- a free-standing (110) film of 6 cation layers cut from tetragonal (P42/nmc) ZrO2, indexed on a 3.6 × 3.6 × 5.2 Å cell, with 2 × (O replaced by 2 F) on each face per 26 Å² cell: r2SCAN+rVV10 (remark: not checked against measurements; it may have no barrier to the lower form; only metastable) cation layer 1 effective coordination number (layers numbered from the higher-vacuum-level side) 6.8, cation layer 2 effective coordination number (layers numbered from the higher-vacuum-level side) 6.5, cation layer 3 effective coordination number (layers numbered from the higher-vacuum-level side) 6.7, cation layer 4 effective coordination number (layers numbered from the higher-vacuum-level side) 6.4, cation layer 5 effective coordination number (layers numbered from the higher-vacuum-level side) 6.6, cation layer 6 effective coordination number (layers numbered from the higher-vacuum-level side) 6.9
- monoclinic As₂Se₃, H substitutional on Se, on the 4e site with 2 As neighbours at a mean 2.41 Å: HSE06 hybrid DFT (remark: this method missed its lab check) maximum stable charge state, q_max 1 e, lowest value of q among the stable charge states -1 e
- bare a-InGaZnO₄, C atom (bonded to 3 F and C; C-F 1.33 to 1.39 Å, C-C 1.51 Å) of intact adsorbed hexafluoroacetylacetone (enol), coverage 0.86 per nm²: HSE06 ΔSCF on r2SCAN+rVV10 geometries (remark: its lab check passed, but had no case like this; one small patch, and a learned potential made the glass; at best metastable, as a reacted form is lower; a bond of the surface opens) C 1s BE (vs. E_vac of the adsorbate-free surface, one-point calibration to experiment) 298.53 eV
- bare (1̄11)-oriented monoclinic HfO₂ surface, ordered monolayer of the phosphonic acid C2H7O3P (R-PO(OH)2 → RPO3H* + H*, R = ethyl, H* on a surface anion): r2SCAN+rVV10 on rev-vdW-DF2 geometries (remark: not checked against measurements; a small difference, which magnifies errors; at one density or more, a proton has passed between the heads, so the equation gives their average form; at one density or more, protons moved, so the layer isn't quite the equation's product) reaction energy per additional molecule as coverage goes from 2.29 to 4.58 nm⁻² (negative if favourable) -2.1 eV
- dissociative electron attachment to gas-phase TiCl₄(OH₂) producing TiCl₄⁻ and H₂O: ωB97M-V//ωB97X-D3(BJ) (remark: not checked against measurements) thermochemical threshold E_th(0 K) -2.79 eV
- cubic In₂O₃ (Ia-3) doped with 1.9×10²¹ cm⁻³ Ta (6.25% of the In sites), periodic array of neutral dopants, site beside 6 O, at the undoped r2SCAN lattice, site symmetry 2: r2SCAN meta-GGA (remark: not checked against measurements; another form is close in energy, and other methods may prefer it) ⟨d_NN⟩ around Ta 2.020 angstrom, shortest Ta nearest-neighbor distance 1.957 angstrom, longest bond length around Ta 2.139 angstrom, Ta off-center displacement 0.04 angstrom, average first-shell distance around the replaced atom in the undoped lattice 2.189 angstrom, average relative change in lattice parameter for an unconstrained cell 0.444 %
- Ti(CH3CH(CH2)CH3)Cl3 adsorbed on Al-terminated γ-TiAl(110): rev-vdW-DF2 nearest-neighbor distance from adsorbate Ti to surface Ti 2.74 angstrom, nearest-neighbour Ti_ads–Al_surf distance 2.75 angstrom, nearest-neighbour C_ads–Al_surf distance 2.18 angstrom, nearest-neighbour Cl_ads–Al_surf distance 2.33 angstrom, intra-adsorbate Ti–C bond length 2.38 angstrom, length of the longest C-C bond within the adsorbed species 1.55 angstrom
- bare Ir(111), surface Ir atom (bonded to 9 Ir, and to C of the adsorbate; 0.1 Å above the adsorbate-free surface's top heavy atom) beside intact adsorbed Ru(EtCp)2, coverage 0.98 per nm²: r2SCAN on r2SCAN+rVV10 geometries (remark: partly dissociated, with a bond stretched by over 18%; at best metastable, as a reacted form is lower) ground-state Bader charge of Ir 0.07 e, Bader charge of Ir with the core hole (hole charge included) -0.10 e
- bare Mo(110) surface, MoCl5 adsorbed on a full inhibitor layer of aniline (bound by aniline → C6H6N* + ½ H2; 2.6 per nm²), 1.54 nm² cell: r2SCAN+rVV10 (remark: not checked against measurements; the adsorbed precursor is ionized, so this holds only at about one per cell) E_ads of the molecule (negative = bound) -2.32 eV
- HF on the fluorinated α-Al₂O₃ (11̄02) face with 8.2 on-top F and 8.2 bridging F per square nanometre, coverage 0.82 per nm², intact: r2SCAN+rVV10 (remark: partly dissociated, with a bond stretched by over 18%; the surface is metastable, as it has a lower form; a bond of the surface opens) deformation energy of the surface 1.11 eV, adsorbate deformation energy 0.67 eV, interaction energy of the strained adsorbate and surface in the distortion/interaction analysis -3.27 eV, non-local van der Waals contribution to the adsorption energy -0.07 eV, ΔZPE_ads 0.06 eV, highest adsorbate harmonic frequency 1571 1/cm
- the gas-phase reaction NbF5(OH2) → NbF5 + H2O: a collision-limit estimate on CCSD(T)//PBE0-D3(BJ) (remark: not checked against measurements) maximum possible log10 k∞ at 200 °C, k∞ in s⁻¹ 7.7, maximum possible log10 k∞ at 300 °C, k∞ in s⁻¹ 9.1, maximum possible log10 k∞ at 400 °C, k∞ in s⁻¹ 10.2
- reaction Ti(NH3)CpCl2* → TiCpCl2* + NH3* on N/Ti-terminated TiN(100): RPBE//rev-vdW-DF2 E_TS − E_IS, with the adsorbed reactant as initial state 0.06 eV